Simulation summary

diamond cubic Si [Fd-3m], Ga on Si's site next to Te on Si's site, charge 0, spin 1/2, about C3v symmetry, nucleus: Si with 4 Si at 2.35 to 2.36 Å, 5.77 Å from the atom with the most spin, mean of 6 alike
functional: hybrid DFT (HSE06)
remark: the cell is far too small for this state; sensitive to the k-mesh; the isotropic part lacks core polarization
isotropic part of the ²⁹Si hyperfine tensor: -21.4 MHz
²⁹Si anisotropic hyperfine parameter b (with A∥ = a + 2b): -0.31 MHz

the reaction IrF6* → IrF5* + F* on Si-terminated IrSi(011) (axes b < a < c) precovered with 7.6 CH3 per nm², 1.57 nm² cell
functional: r2SCAN+rVV10//rev-vdW-DF2
remark: the same calculation in rev-vdW-DF2 missed its lab check on clean surfaces' barriers; the layer rearranges into a higher form than its reference, and a lower one may exist; any barrier to entering the layer is left out
E$_{TS}$ relative to the gas-phase reactant: -3.32 eV

amorphous HfO$_{2}$ with 6.7 F atoms/nm², surface O atom (bonded to 3 Hf, and to In of the adsorbate; 3.2 Å below the adsorbate-free surface's top heavy atom) beside intact adsorbed InMe3, adsorbate coverage of 0.84 per nm²
functional: PBEsol ΔSCF on r2SCAN+rVV10 geometries
remark: its lab check passed, but had no case like this; one small patch, and a learned potential made the glass; the surface is metastable, as it has a lower form
binding energy E$_{b}$ of the oxygen 1s level with respect to the vacuum level of the surface without adsorbates (calibrated to one measured line): 536.26 eV
O 1s CLS relative to the substrate component: 0.48 eV

Cl substituting for Co at the coincidence interface of B20 CoSi(001) with TiN(001), 1 solute per 0.77 nm², 4:9 surface unit cell match, twist angle 0°, TiN strain -2.4% and -2.4%
functional: RPBE
remark: the same calculation in r2SCAN missed its lab check; an idealized interface, with no sites tried inside the TiN; the interface was relaxed in a higher electronic state; the host has moments that may be an artifact
Rice-Wang change in cleavage work per impurity atom (negative when embrittling), impurity left on the CoSi side of the cleaved interface: -3.31 eV

rutile-type GeO$_{2}$(110) slab with 3.7 HBr per nm² adsorbed on its originally bare surface, removal of one surface atom as GeBr4(g), surface area of 1.07 nm² per cell
functional: HSE06//r2SCAN+rVV10
remark: not checked against measurements; an upper bound; sensitive to the slab's thickness
removal energy at the easiest site found, with any ligands taken from the surface: 3.17 eV

a-In–Ga–Zn–O with cation ratio In:Ga:Zn = 2:1:3, O atom (bonded to 2 In, 1 Ga and 1 Zn at 1.84 to 2.30 Å), sample 5, generated by quenching, no defect introduced
functional: LAK on r2SCAN geometries
remark: such values missed their lab check; a learned potential made the glass; the sign means little, as η is near 1
¹⁷O C_Q: -2.31 MHz

Nb-substituted perovskite KTaO$_{3}$ (2 Nb on Ta sites per 8 formula units), 1 SQS cell, unstressed, sp. gr. P4mm, a$_{pc}$ ≤ b$_{pc}$ ≤ c$_{pc}$
functional: DFT (LDA)
remark: not checked against measurements; functionals disagree on how polar it is; the cell is polar, so this may be a frozen ferroelectric's response; the soft mode is very sensitive to the pseudopotentials; includes local shifts around the defects
ionic dipole moment per unit volume from formal charges: 4.4 μC/cm²

otherwise hydrogen-terminated diamond(110), reaction SiH2(g) → SiH2* (addition to dangling bonds; the Si atom bridges the two sites) at two bonded surface atoms (bare C and bare C), A = 1.07 nm² per surface cell
functional: r2SCAN+rVV10
remark: not checked against measurements; a structure isn't fully relaxed; one of the step's bonds has already formed
adsorption energy before reaction (negative if bound): -2.28 eV